Zr4Nb2C3N3 [P3m1] by TPSS (remark: doubtful: it includes the strain energy of another functional's geometry) -> energy relative to the P-3m1 order with 33% unlike pairs 0.748 meV/atom
B1 potassium iodide, at 4.5 GPa by GW (G0W0 from LDA) -> theoretical smallest direct gap 6.437 eV [measured: KI (B1 (NaCl-type), Fm-3m) at ambient pressure: band gap = 6.2 eV]
orthorhombic MoW3Se6Te2 [#25], +1.8% shear strain between [010] and [001] by LDA -> mean electron mass 0.63 electron masses
tetragonal Al2PAs [#115], +1.5% shear strain between [001] and [110] by GFN1-xTB (tight binding) -> energy relative to the unstrained cell 0.642 meV/atom, shear stress 0.639 GPa
tetragonal lead(II) oxide, -0.5% biaxial strain in the (001) plane by rev-vdW-DF2 (remark: without LO-TO splitting) -> top optical phonon 403 cm⁻¹
monoclinic SnC3O8 [#5] by PBEsol -> mean distance from the Sn site to its 4 nearest neighbours 2.011 Å
cubic ZnAuNiCu [#216], on the lattice of PdNiAuZn by r2SCAN -> net moment 0.00 μB per atom
trigonal ZrHf2O6 [#164] by PBE -> theoretical smallest direct gap 3.741 eV
Co4Pd3Ni [Amm2], -2% biaxial strain in the (001) plane by PBEsol -> net moment 1.08 μB per atom
monoclinic Pt4S3Se3Te2 [#6], +3% uniaxial strain along [100] by PBE+D3(BJ) -> energy relative to the unstrained cell 2.186 meV/atom, uniaxial stress, positive in tension 1.148 GPa
K2VSbO6 [Fm-3m], at 9 GPa by PBE -> lattice constant a 7.730 Å, density 4.988 g/cm³, mean distance to the nearest neighbour 2.061 Å, mean distance from the V site to its 6 nearest neighbours 1.879 Å
monoclinic Al3Ga2P3As2 [#8], -3% biaxial strain in the (100) plane by PBE+D3 -> mean electron mass 0.35 electron masses
La2OSe2, sheet by HSE06 -> theoretical band gap 0.98 eV
rhombohedral LiBiO3 (lithium bismuthate) [#167], at 2.5 GPa by r2SCAN -> change in volume -1.950 %
tetragonal Ti2CaSr2O7 [#107] by MACE-MPA-0 (machine-learned potential) -> volume 12.9 Å³ per atom
cubic Zn2NaKF6 [#225], -1.5% uniaxial strain along [001] by SevenNet-l3i5 (machine-learned potential) -> volume 13.6 Å³ per atom